Calculations on an In atom (bonded to 5 O; 3.64 Å from the defect) at an O vacancy (charge +2; the missing O was bonded to 2 In and 1 Zn; nearest metals Zn at 1.9 Å, In at 2.2 Å, In at 2.3 Å, In at 3.2 Å and In at 3.5 Å) in a-In–Ga–Zn–O with cation ratio In:Ga:Zn = 10:1:1 with r2SCAN meta-GGA (remark: not checked against measurements; a learned potential made the glass; without the cell's charged background, about 0.2 eV higher per unit of positive charge; with the core hole its sign may differ) yield an initial-state chemical shift of the In 1s binding energy from its mean in the defect-free film of 0.17 eV and an initial-state indium 1s core-electron binding energy minus that of the same atom without the defect of 0.15 eV.

Calculations on an O atom (bonded to 3 Ga and 1 Zn at 1.90 to 2.10 Å) in a-In–Ga–Zn–O with cation ratio In:Ga:Zn = 1:4:1 (melt-quench model no. 8, without defects) with r2SCAN meta-GGA (remark: such values missed their lab check; a learned potential made the glass; the sign means little, as η is near 1) yield a ¹⁷O C_Q of -3.13 MHz and an asymmetry ηQ of the quadrupole coupling tensor of 0.92.

With DFT-LDA, we obtain for Hf-substituted perovskite BaZrO3 (2 Hf on Zr sites per 8 formula units) (one quasi-random cell, stress-free, space group Cmcm, pseudocubic axes a ≤ b ≤ c, single domain at 0 K and fixed strain) (remark: the same calculation in r2SCAN+rVV10 missed its lab check; its symmetry isn't settled) a mean zero-frequency dielectric permittivity ε(0) of 46.6, a static relative permittivity along the a axis of 47.6, an εb(0) of 46.1 and a c-axis static dielectric constant of 46.1.

With r2SCAN meta-GGA, we obtain for a Sc substitutional on Hf adjacent to the O vacancy in ZrHfO4 (space group #7) (on the O sublattice with 2 Hf and 2 Zr neighbours, average bond length 2.19 Å, total magnetization 1 μB for q = -2 and 0 μB for q = -3, in a metastable structure at q = -3) (remark: the pair isn't bound at some charges; one charge would lose its carrier to a band; such values missed their lab check) a relaxation energy in charge state -2, from the equilibrium geometry of charge state -3 of 0.62 eV, a S (q = -2, from the q = -3 geometry) of 15, an effective phonon energy ħΩ in charge state -2, along the -2/-3 configuration coordinate of 30 meV and an effective phonon energy ħΩ in charge state -3, along the -2/-3 configuration coordinate of 27 meV.